HSE06 at r²SCAN's lattice gives the F_i-N_Si complex in diamond cubic silicon (charge 0, C1 but nearly Cs symmetry, local vibrational mode: the 3rd highest of 3) a harmonic wavenumber for a supercell of 64 lattice sites with single-k-point sampling of 677 1/cm.